Si(111) with one H bonded to every outermost Si atom, etch step (*Si)SiH2(OH) → *Si(OH) + SiH2(g) (SiH2 leaving), surface area of 1.15 nm² per cell by HSE06-D3(BJ)//r2SCAN+rVV10 (remark: r2SCAN+rVV10 missed its lab check on barriers; the products lie above the transition state; the saddle covers only part of the step) → activation energy 1.96 eV
ZnEt2 adsorbed on bare wurtzite ZnO(10-10), coverage 0.54 per nm², intact by r2SCAN+rVV10 (remark: at best metastable, as a reacted form is lower in r2SCAN+rVV10) → net atoms-in-molecules (Bader) charge on the adsorbate 0.18 e, change in vacuum level on adsorption -0.33 eV
Σ11 (113)[1-10] symmetric tilt grain boundary in bcc Ta by r2SCAN (remark: this method missed its lab check) → grain boundary formation energy 1.361 J/m^2, excess volume per unit area 0.24 Å
NaCl-type scandium monoantimonide, crystal structure from r2SCAN by r2SCAN + spin-orbit coupling (remark: without dispersion, so weakly bound layers or chains may lie too far apart) → Fermi velocity averaged over the Fermi surface 6.80 ×10⁵ m/s